| formula | space group | method | bulk modulus K [GPa] |
|---|---|---|---|
| TiZrHfGeO8 | P2 | PBEsol | 188 |
| In7Al2Ni6 | R3 | PET-OMat-S (machine-learned potential) | 100 |
| Zr2Hf4C5N | Pm | PET-OMat-S (machine-learned potential) | 233 |
| B6P5N | P31m | PBEsol | 190 |